DFT results

Compound & Space group & System & Functional & Remark & Result \\
\hline
hexagonal CaMgGa4 & P6/mmm & constrained to the SrMgGa4 lattice & vdW-DF-cx & - & electronic density of states near the Fermi level (within about 0.2 eV) 0.402 states/eV per atom \\
rhombohedral LuNi2TaO6 & R3 & - & DFT-r2SCAN & doubtful & orientationally averaged effective hole mass (harmonic average) 3.982 mₑ \\
tetragonal LaMn2Si2C & P4/mmm & FM state & DFT-r2SCAN & - & electronic density of states near the Fermi level (within about 0.4 eV) 0.463 states/eV per atom; degree of spin polarisation around EF -20.66 %; max. atomic spin moment ms 2.394 μ_B \\
monoclinic Y2Pt6Al & C2/m & under biaxial strain of -1.5% in the (001) plane & DFT-r2SCAN & - & distance from yttrium to the furthest atom in its first coordination sphere 3.759 angstrom; out-of-plane strain ε⊥ for the (001) orientation 1.458 % \\
La2CdZnBi2O2 & P-4m2 & - & MACE-MPA-0 (machine-learned potential) & - & Voigt–Reuss–Hill shear modulus 15.93 GPa; Hill Young's modulus EH 42.69 GPa; elastic stiffness constant C11 78.67 GPa; elastic stiffness constant C12 44.96 GPa; elastic stiffness constant C13 31.60 GPa; elastic stiffness constant C33 47.97 GPa \\
monoclinic Al2Hf2O7 & C2/m & - & G0W0+BSE & - & binding energy of the lowest zero-momentum exciton 0.764 eV; refractive index at 589 nm including excitonic effects 1.886 \\
tetragonal InB4N5 & I-4 & - & DFT-r2SCAN & - & Debye temperature (elastic) 1103 K \\
orthorhombic Ge4SiC3 & Pmm2 & - & DFT-HSE06 & - & calculated bandgap energy 0.72 eV \\
tetragonal ordered CdSe0.5Te0.5 & P-4m2 & - & DFT (LDA) & - & calculated bandgap energy 0.34 eV \\
GeSb2Se4 & I-4m2 & - & MACE-MPA-0 (machine-learned potential) & without LO-TO splitting & highest-frequency Γ mode without LO–TO splitting 142 cm⁻¹ \\
C12H12CrO6 & R3 & at 0.5 GPa & rVV10 & doubtful: two programs disagree under rVV10 & electron effective mass m* 3.99 mₑ \\
WCu8 & I4/mmm & - & DFT-PBEsol & - & minimum optical phonon frequency ω_min at the Γ point (imaginary modes negative) 112.8 cm⁻¹ \\